First-principles data

When TaCo7 (Fm-3m, no. 225) is calculated with GGA-PBEsol, the density of states within about 0.4 eV of the Fermi energy is 1.194 states/eV per atom, the electron spin polarization in an energy window around E_F is -40.36 % and the maximum local spin moment is 1.794 μ_B.
When a tin dopant on a germanium site (Sn_Ge) in Zr4RhGe (I422, no. 97) (1 out of 4) is calculated with BEEF-vdW, the density of states within about 0.4 eV of the Fermi energy is 1.037 states/eV per atom.
We ran HSE on CaYPd5Si2 (P4/mmm) and found that its density of states within about 0.4 eV of the Fermi energy is 0.377 states/eV per atom.
When neutral antisite phosphorus on the palladium sublattice (P_Pd) in BaPdCu5P2 (P4/mmm, no. 123) (supercell of 36 atoms) is calculated with HISS, the density of states within about 0.4 eV of the Fermi energy is 0.199 states/eV per atom.
We ran GGA-PBEsol on an indium dopant on a magnesium site (In_Mg) in Mg4YPt2 (P4_2/mnm, no. 136) (1 out of 32) and found that its density of states within about 0.4 eV of the Fermi energy is 0.521 states/eV per atom.
We ran r²SCAN on a neutral Si vacancy (site 6 of 7) in SnSi7C2 (Cm) (30-atom cell) and found that its density of states within about 0.4 eV of the Fermi energy is 0.059 states/eV per atom.
When Co substituting for Rh (site 1 of 3) in Sr2Rh4CuSb3 (C222) (1 in 12) is calculated with HSE, the density of states within about 0.4 eV of the Fermi energy is 0.448 states/eV per atom, the electron spin polarization in an energy window around E_F is -1.62 %, the net spin magnetic moment per cell is 1.348 μ_B and the maximum local spin moment is 1.809 μ_B.
When a thallium dopant on an indium site (Tl_In) in Hf2Ir2Co2InGa (P-4m2, no. 115) (1 out of 4) is calculated with r²SCAN, the density of states within about 0.4 eV of the Fermi energy is 0.307 states/eV per atom, the electron spin polarization in an energy window around E_F is 67.83 %, the net spin magnetic moment per cell is 8.233 μ_B and the maximum local spin moment is 1.337 μ_B.
We ran mBEEF on a bromine dopant on a sulfur site (Br_S) in HfTaS2Se2 (C2/m, no. 12) (1 out of 12) and found that its density of states within about 0.4 eV of the Fermi energy is 0.302 states/eV per atom.
When a manganese dopant on a tantalum site (Mn_Ta) (site 2 of 2) in 6R-tantalum diselenide (R3m, no. 160) (1 out of 8) is calculated with r2SCAN+rVV10, the density of states within about 0.4 eV of the Fermi energy is 0.413 states/eV per atom, the electron spin polarization in an energy window around E_F is -11.45 %, the net spin magnetic moment per cell is 2.864 μ_B and the maximum local spin moment is 3.637 μ_B.
When a niobium dopant on a tantalum site (Nb_Ta) (site 1 of 2) in HfTa3C4 (I4/mmm, no. 139) (1 out of 12) is calculated with GGA-PBEsol, the density of states within about 0.4 eV of the Fermi energy is 0.289 states/eV per atom.
When Co5Pt3Pd2 (P4/mmm, no. 123) is calculated with HISS, the density of states within about 0.4 eV of the Fermi energy is 0.365 states/eV per atom, the electron spin polarization in an energy window around E_F is -46.15 % and the maximum local spin moment is 2.493 μ_B.
We ran SG4 on Ca3Zn11 (Immm, no. 71) and found that its density of states within about 0.4 eV of the Fermi energy is 0.379 states/eV per atom.
When an antimony dopant on a tungsten site (Sb_W) in WP2 (tungsten diphosphide) (Cmc2_1, no. 36) (1 out of 12) is calculated with HSE, the density of states within about 0.4 eV of the Fermi energy is 0.177 states/eV per atom.
We ran r2SCAN+rVV10 on TaSn2PtSe8 (Pm, no. 6) and found that its density of states within about 0.4 eV of the Fermi energy is 0.218 states/eV per atom.
We ran r2SCAN+SOC on a lead dopant on a tin site (Pb_Sn) in TiNbZnSn (Pmmm, no. 47) (1 out of 8) and found that its density of states within about 0.4 eV of the Fermi energy is 0.480 states/eV per atom.
We ran r²SCAN on a neutral Sr vacancy (site 2 of 2) in Sr3HfNb2O9 (P4/mmm) (30-atom cell) and found that its density of states within about 0.4 eV of the Fermi energy is 0.172 states/eV per atom.
We ran r²SCAN on Lu substituting for W in hexagonal WC (P-6m2) (1 in 18) (remark: doubtful: the average over energy may be far from the value at the Fermi level itself, and can even change the other way) and found that its density of states within about 0.4 eV of the Fermi energy is 0.301 states/eV per atom.
When a neutral Cu vacancy (site 1 of 2) in Pd2Cu3 (C2/m) (30-atom cell) is calculated with SG4, the density of states within about 0.4 eV of the Fermi energy is 0.495 states/eV per atom.
When a chlorine dopant on a phosphorus site (Cl_P) (next to 4 Hf and 2 Sc) in Sc3Hf5P8 (R-3m, no. 166) (12.5% Cl-doped) is calculated with HSE, the density of states within about 0.4 eV of the Fermi energy is 0.246 states/eV per atom.
We ran r²SCAN on a scandium dopant on a lutetium site (Sc_Lu) in LuPt2Si2 (P4/nmm, no. 129) (1 out of 8) and found that its density of states within about 0.4 eV of the Fermi energy is 0.415 states/eV per atom.
When a neutral vacancy on the palladium sublattice (V_Pd) (site 2 of 4) in Nb2Pd9Zn (P4/mmm, no. 123) (supercell of 24 atoms) is calculated with GGA-PBEsol (remark: doubtful: the average over energy may be far from the value at the Fermi level itself, and can even change the other way), the density of states within about 0.4 eV of the Fermi energy is 0.494 states/eV per atom.
We ran HSE on neutral antisite niobium on the germanium sublattice (Nb_Ge) in NbGeAs (P4/nmm, no. 129) (supercell of 24 atoms) and found that its density of states within about 0.4 eV of the Fermi energy is 0.253 states/eV per atom.
When a neutral vacancy on the silicon sublattice (V_Si) (site 4 of 4) in Sn2Si4C3Ge3 (P1, no. 1) (supercell of 24 atoms) is calculated with r2SCAN+SOC, the density of states within about 0.4 eV of the Fermi energy is 0.160 states/eV per atom.